compound & case & theory & remark & result \\
\hline
dissociation of adsorbed CH3F into adsorbed CH3 and F on Ni/Si-terminated NiSi(010) (b < a < c setting) & - & r2SCAN+rVV10//rev-vdW-DF2 & not checked against measurements & reaction energy (each species adsorbed separately) -3.08 eV \\
indium zinc oxide (amorphous, 2 In per 1 Zn) & In atom (bonded to 5 O; 3.49 Å from the defect) at an O vacancy (charge +2; the missing O was bonded to 3 In; nearest metals In at 2.0 Å, In at 2.5 Å, In at 3.4 Å, In at 3.5 Å and In at 3.7 Å) & HSE06 on r2SCAN geometries & such values missed their lab check, which had only other elements; a learned potential made the glass & quadrupole coupling C_Q of ¹¹⁵In -129 MHz \\
IrCl(CO)3 + HI → IrHClI(CO)3 (gas phase, oxidative addition) & - & ωB97X-D3(BJ) & the path may end in a higher isomer of the product & I-H distance (broken bond, in the product) 4.31 Å; I-H Mayer bond order (broken bond, in the product) 0.13; Ir-I distance (new bond in the product) 2.72 Å; Ir-I Mayer bond order (new bond in the product) 0.56; Ir-H distance (new bond in the product) 1.60 Å; Ir-H Mayer bond order (new bond in the product) 0.76 \\
one Mo adatom on strained Pt(111) (εxx = εyy = +3%) & - & RPBE & the same calculation in r2SCAN+rVV10 missed its lab check on metal adatoms; the program warned about an electronic state & adsorption energy from the free atom (negative if bound) -4.889 eV \\
cubic yttrium sesquioxide & complex of an O-site vacancy and Ca incorporated on the Y sublattice, charge 0, spin 1/2, on the Y site with 6 O at a mean 2.28 Å, about C1 symmetry & r2SCAN on HSE06 geometries & - & net spin on all the Ca atoms 0.14 electrons; net spin on all the O atoms 0.26 electrons; net spin on all the Y atoms 0.60 electrons \\
parallel-stacked bilayer CdCl2 (AbC AbC) & sites lettered from the bottom, anions in capitals & HSE06 on r2SCAN+rVV10 geometries & not checked against measurements & valence band maximum relative to the vacuum above (at Γ) -8.887 eV; share of the valence band maximum on layer 1 from the bottom 50 %; share of the valence band maximum on layer 2 from the bottom 50 %; conduction band minimum relative to the vacuum above (at Γ) -3.670 eV; share of the conduction band minimum on layer 1 from the bottom 50 %; share of the conduction band minimum on layer 2 from the bottom 50 % \\
H_i in a-In-Ga-O (In:Ga = 1:1) & 180-atom sample no. 6 & r2SCAN + transition-state theory & a learned potential made the glass; the activation energy is too high, to judge by measurements & log10 of the defect's diffusivity in cm²/s (charge +1, at 100 °C) -18.9; log10 of the defect's diffusivity in cm²/s (charge +1, at 200 °C) -15.2; log10 of the defect's diffusivity in cm²/s (charge +1, at 300 °C) -12.8 \\
h-boron nitride & complex of a N-site vacancy and C incorporated on the N sublattice, at the measured lattice, charge +1, spin 1/2, about Cs symmetry, nucleus: B with 2 N at 1.43 to 1.44 Å and 1 C at 1.54 Å, 1.54 Å from the atom with the most spin & r2SCAN on HSE06 geometries & in a test radical the isotropic part was over 25% off the all-electron value & isotropic ¹¹B hyperfine coupling a -19.9 MHz; axial ¹¹B hyperfine coupling b (A∥ = a + 2b) -1.49 MHz \\
amorphous phase of In-Ga-Zn-O with 10:1:1 cation stoichiometry & O atom (bonded to 4 In; 3.33 Å from the defect) at an O vacancy holding one H (charge +1; as H on metal; the missing O was bonded to 3 In and 1 Ga; nearest metals Ga at 1.8 Å, In at 2.2 Å, In at 2.5 Å, In at 2.8 Å and In at 3.6 Å) & r2SCAN & not checked against measurements; a learned potential made the glass; the structure isn't a minimum in HSE06; without the cell's charged background, about 0.2 eV higher per unit of positive charge; with the core hole its sign may differ & initial-state O 1s binding-energy shift (relative to its element's mean in the defect-free film) 0.03 eV; initial-state O 1s binding-energy shift (relative to the same atom without the defect) 0.07 eV \\
oxygen interstitial close to the amorphous HfO2/amorphous In2O3 interface & 5.0 Å into the amorphous In2O3 from interface 2, bonded to 2 In + 1 O at charge +2, bonded to 3 In at charge -2 & r2SCAN & one site in one model; the glass itself may hold the carrier; includes a wider rearrangement of the stack; the defect moves or rebonds away from this site; not converged with the cell's size; its depth differs with its charge; the same calculation in HSE06 missed its lab check & transition level above valence band of amorphous In2O3 (+2/0) 0.74 eV \\
free-standing ZnO (100) thin film of 6 cation layers (body-centred tetragonal, P42/mnm) & indexed on a 5.5 × 5.5 × 3.3 Å cell, 2×1 cell, with 4 H2O taken up on each face per 36 Å² cell & r2SCAN+rVV10 & not checked against measurements & spacing between cation layers 1 and 2 (counted from the surface, mean of both faces) 2.768 Å; spacing between cation layers 2 and 3 (counted from the surface, mean of both faces) 2.751 Å; spacing between cation layers 3 and 4 (counted from the surface, mean of both faces) 2.750 Å \\
a-InGaZnO4, surface OH number density = 6.9 per nm² & etch step *Zn + *OH + HF(g) + NH3(g) → *Zn-F + H2O(g) + NH3(g) (HF turning OH into H2O, with NH3 as the proton's relay, with its F going to Zn), 1.16 nm² cell & ωB97M-V//r2SCAN+rVV10 & not checked against measurements; a better way to the gas may need less; one patch of a glass that a learned potential made; the product is barely a minimum; the surface is metastable, as it has a lower form & desorption energy of both gaseous products 1.84 eV \\